Crystal & Case & Method & Remark & Shear domain wall width (Frenkel-Kontorova model) [nm] \\
\hline
a bilayer of WSSe (S-W-Se from the bottom) on WSSe (Se-W-S from the bottom) sliding from AbA BcB to AbA CaC stacking & under a vertical pressure of 8 GPa, sites lettered from the bottom, anions in capitals & optB86b-vdW & the same calculation in r2SCAN+rVV10 missed its lab check; sensitive to the choice of valence shells & 2.13 \\
MoSSe/MoSSe bilayer whose lower layer has its Se side up and upper layer its Se side down (S-Mo-Se then Se-Mo-S from the bottom), sliding from AbA BcB to AbA CaC & at -4% biaxial strain, sites lettered from the bottom, anions in capitals & r²SCAN+rVV10 & this method missed its lab check & 5.18 \\
antiparallel CdI2-type PbCl2 bilayer along the AbC AcB → AbC BaC sliding path & sites lettered from the bottom, anions in capitals & rev-vdW-DF2 & the same calculation in r2SCAN+rVV10 missed its lab check & 1.96 \\
bilayer of PtSSe (S-Pt-Se from the bottom) on PtSSe (Se-Pt-S from the bottom) sliding from AcB CaB to AcB AbC stacking & sites lettered from the bottom, anions in capitals & r²SCAN+rVV10 & this method missed its lab check & 3.03 \\
AP-stacked bilayer MgBr2 along the sliding path from AbC AcB to AbC BaC & sites lettered from the bottom, anions in capitals & rev-vdW-DF2 & the same calculation in r2SCAN+rVV10 missed its lab check; sensitive to the choice of valence shells & 3.54 \\